[r2SCAN meta-GGA] VCrRh₂ (I4/mmm): crystal density = 9.49 g/cm3, energy relative to competing phases = 61 meV atom⁻¹, cohesive energy E_c = 5.02 eV atom⁻¹, DOS at E_F = 0.98 per eV per atom
[r2SCAN meta-GGA] MoBe₄C₃ (P6₃/mmc): formation energy from the elements = -0.3 eV atom⁻¹